DFT results

Zr<sub>8</sub>NO<sub>2</sub>(10-10) slab (space group P-3m1), 17.5 Å thin film by r²SCAN+D3(BJ) -> computed band gap 0.00 eV
ilmenite NiTiO3 (space group R-3), Pd substituting for Ni, 1 in 8 by HSE06 hybrid DFT (remark: not the ground state) -> largest spin moment on one atom 1.717 μB